At the LDA level, a neutral Zr-on-Ta antisite (site 1 of 3) in ZrTa5Mo6 (C2/m) (24-atom cell) shows a near-Fermi-level density of states (DOS, window half-width ≈ 0.4 eV) of 0.982 states/eV per atom.
According to MS2, RuWO5 (Amm2) (under -0.75% of biaxial strain in the (100) plane (on the ordered crystal's own axes)) has a near-Fermi-level density of states (DOS, window half-width ≈ 0.4 eV) of 0.241 states/eV per atom.
At the vdW-DF3-opt1 level, Ti5VAu2 (P-4m2) shows a near-Fermi-level density of states (DOS, window half-width ≈ 0.4 eV) of 0.984 states/eV per atom.
According to r2SCAN, tetragonal Ca2Zn7Al (P-4m2) has a near-Fermi-level density of states (DOS, window half-width ≈ 0.4 eV) of 0.452 states/eV per atom.